DFT results

* aqueous [Ge(C6H5O7)]⁻, distorted trigonal pyramidal, singlet, ligand bound by 1 alcohol O and 2 carboxyl O, protonated at carboxyl O; ligand, in any protonation state: citrate: B3LYP-D4/C-PCM with no outer waters bond length between germanium and the ligand's alcohol O 1.904 angstrom, shortest Ge–O bond distance to the ligand's carboxyl O 1.987 angstrom, longest Ge–O(carboxyl) bond length 2.001 angstrom